| formula | space group | system | method | remark | result |
|---|---|---|---|---|---|
| CuAu-type In₀.₅Ga₀.₅As | - | Zr incorporated on the Ga sublattice, In and Ga in alternate (001) planes (the real alloy is mostly random), charge +1 | r2SCAN meta-GGA | such values missed their lab check; one k-point can split like atoms by about 0.3 eV | initial-state As 3d core-level shift (CLS) in binding energy vs. pristine bulk, mean over 4 atoms 2.6 Å from the defect centre 0.06 eV |
| zinc-blende gallium arsenide | F-43m | B incorporated on the Ga sublattice, charge 0 | r2SCAN meta-GGA | such values missed their lab check; one k-point can split like atoms by about 0.3 eV | initial-state As 3d core-level shift (CLS) in binding energy vs. pristine bulk, mean over 4 atoms 2.2 Å from the defect centre 0.23 eV |